Hf3Ti2Co2Pd13 (P4/mmm) was studied in DFT-r2SCAN, where its formation energy equals -0.7 eV/atom. TiV2O4 (Fd-3m) was studied in DFT-r2SCAN, where its formation energy equals -2.8 eV/atom. Within r²SCAN+rVV10, PtCu2P2 (I4/mcm, tetragonal) is found to have a formation energy of -0.2 eV/atom. Within DFT-r2SCAN, CrMn2Pd (I4/mmm) is found to have a formation energy of -0.3 eV/atom. Within DFT-r2SCAN, LaYB8 (P42/mnm, tetragonal) is found to have a formation energy of -0.6 eV/atom. Within r²SCAN+rVV10, Bi2Cr4V3Te6 (P-3m1, trigonal) is found to have a formation energy of -0.3 eV/atom. Within DFT-r2SCAN, W2CuSn (P21/m, monoclinic) is found to have a formation energy of 0.1 eV/atom. Ti2GeWN6 (Ibca, orthorhombic) was studied in DFT-r2SCAN, where its formation energy equals -0.8 eV/atom.